We ran PET-OMat-S (machine-learned potential) on Ni₂LuCaAs₂ in P-3m1 and found that its E_form is -0.92 eV/atom.
When CaGe2O5 in P-1 is calculated with LDA (remark: doubtful: it includes the strain energy of another functional's geometry), the E_form is -2.42 eV/atom.
When Na₂ClI in I-42d is calculated with PBEsol, the E_form is -1.54 eV/atom.
When Rb2ZrCl6 in P-3m1 is calculated with LAK (remark: doubtful: it includes the strain energy of another functional's geometry), the E_form is -2.35 eV/atom.
When Pb₄SO₃ in Pm is calculated with r2SCAN+rVV10, the E_form is -0.98 eV/atom.
When Be₄Se₃O in P-43m is calculated with r²SCAN, the E_form is -1.16 eV/atom.
We ran vdW-DF-cx on MoSbBi in I4/mmm (remark: doubtful: it includes the strain energy of another functional's geometry) and found that its E_form is 0.10 eV/atom.
We ran PET-MAD-S 1.6 (machine-learned potential) on SnNa₂GeBr₆ in R3 and found that its E_form is -1.23 eV/atom.